| compound | symmetry | system | method | remark | magnetization M [Bohr magnetons per atom] | experiment |
|---|---|---|---|---|---|---|
| CrNiO$_{3}$ | R$\bar{3}$ | - | HSE06 hybrid DFT | - | 0.0 | - |
| NiPt5Fe2 | I4/mmm | - | HISS | - | 1.3 | - |
| MnFeAuAl$_{3}$ | I4/mmm | - | SCAN+rVV10 | - | 0.8 | - |
| MnCoNi$_{4}$ | Pmm2 | - | r2SCAN meta-GGA | - | 1.4 | - |
| Y$_{2}$CrN | R$\bar{3}$m | +3% biaxial strain in (0001), no Poisson relaxation | HSE12s | - | 0.8 | - |
| Mn$_{2}$CoZn | P4mm | - | HSE12s | - | 2.8 | - |
| HfPtNi$_{2}$ | P4/mmm | lattice fixed to that of HfPtPd$_{2}$ | BEEF-vdW | - | 0.0 | - |
| CoGe2 | Pnnm | on the lattice of IrGe2 | r2SCAN meta-GGA | - | 0.3 | - |
| Ni$_{2}$TaPO$_{7}$ | Cm | - | r2SCAN meta-GGA | not the ground state | 0.4 | - |
| MnGa$_{4}$ | Im$\bar{3}$m | biaxially strained by +2% in the (001) plane | DFT (PBEsol) | - | 0.0 | - |
| Ba2RuZnO6 | Fm-3m | +2% uniaxial strain along [111], other dimensions held | v2-sregTM | not the ground state | 0.2 | - |
| Pb$_{2}$NiN$_{2}$ | Fmmm | - | PBEsol+SOC | - | 0.0 | - |
| ReRhCoSi | F$\bar{4}$3m | lattice fixed to that of MnRhCoSi | HISS | - | 1.2 | - |
| RuNO$_{2}$F$_{6}$ | Cmmm | - | r2SCAN+D3(BJ) | - | 0.3 | - |
| PdRuF6 | R-3 | +0.5% biaxial strain in the (0001) plane | HSE06 hybrid DFT | - | 0.5 | - |
| ErCoCu | Imma | - | DFT (PBEsol) | - | 1.1 | - |
| Rh$_{2}$MnAl | P4/mmm | - | HISS | - | 1.2 | - |
| α-O | C2/m | at 1.5 GPa | r2SCAN+D3(BJ) | - | 1.0 | - |
| A15 Fe | Pm$\bar{3}$n | biaxially strained by -1.2% in the (001) plane | r2SCAN meta-GGA | - | 2.7 | unstrained Fe (bcc α): saturation moment per atom = 2.2 μB |
| CoNiCu | Imm2 | - | r2SCAN meta-GGA | - | 0.9 | - |
| CuMnAs | P4/nmm | biaxially strained by -1% in the (001) plane | DFT (PBEsol) | not the ground state | 0.9 | - |
| Pt$_{8}$NiPd | P4/m | - | LDA+SOC | - | 0.1 | - |
| Y6Co4NiPd | I4/mmm | - | r2SCAN+rVV10 | - | 0.2 | - |
| MgMn4Se2Te3 | I-4m2 | - | r2SCAN meta-GGA | - | 2.0 | - |